{"compound": "PbPd₅", "space_group": "C2/m", "method": "r2SCAN-L", "enthalpy of formation [eV per atom]": -0.2}
{"compound": "InPd₃Sr₂", "space_group": "R3̄m", "method": "rVV10", "enthalpy of formation [eV per atom]": -0.7}
{"compound": "Sn₆SiO₈", "space_group": "F4̄3m", "method": "r2SCAN+rVV10", "remark": "doubtful: it includes the strain energy of another functional's geometry", "enthalpy of formation [eV per atom]": -1.8}
{"compound": "BiKRbCs", "space_group": "F4̄3m", "method": "DFT-PBEsol", "enthalpy of formation [eV per atom]": -0.4}
{"compound": "SnZn₂S₄", "space_group": "I4̄2m", "method": "DFT-HSE06", "enthalpy of formation [eV per atom]": -0.7}
{"compound": "In₄Ni", "space_group": "Pm3̄m", "method": "DFT-HSE06", "remark": "doubtful: it includes the strain energy of another functional's geometry", "enthalpy of formation [eV per atom]": -0.1}
{"compound": "InBiSb₂S₆", "space_group": "R3m", "method": "SevenNet-l3i5+D3(BJ) (machine-learned potential)", "enthalpy of formation [eV per atom]": -0.5}
{"compound": "TiHfPb₂Se₆", "space_group": "P1̄", "method": "AM05", "remark": "doubtful: it includes the strain energy of another functional's geometry", "enthalpy of formation [eV per atom]": -0.8}
{"compound": "ZnMgO₂", "space_group": "Pmmn", "method": "MACE-MPA-0 (machine-learned potential)", "enthalpy of formation [eV per atom]": -2.1}
{"compound": "SnCu₂STeSe", "space_group": "P2₁", "method": "PET-MAD-S 1.6 (machine-learned potential)", "enthalpy of formation [eV per atom]": -0.3}
{"compound": "Hf₂B", "space_group": "R3̄m", "method": "DFT-HSE06", "enthalpy of formation [eV per atom]": -0.5}
{"compound": "Al₅Ta₃", "space_group": "Fmm2", "method": "OFR2", "enthalpy of formation [eV per atom]": -0.1}
{"compound": "InGa2Al3As4Sb2", "space_group": "Cm", "method": "WC", "remark": "doubtful: it includes the strain energy of another functional's geometry", "enthalpy of formation [eV per atom]": -0.2}
{"compound": "AlB₃SbAs₃", "space_group": "Pm", "method": "DFT-PBEsol", "enthalpy of formation [eV per atom]": 0.1}
{"compound": "Mo5Cu", "space_group": "P4/mmm", "method": "MACE-MPA-0 (machine-learned potential)", "enthalpy of formation [eV per atom]": 0.2}
{"compound": "Co₂CaSi₂N", "space_group": "I4/mmm", "method": "DFT-HSE06", "enthalpy of formation [eV per atom]": -0.6}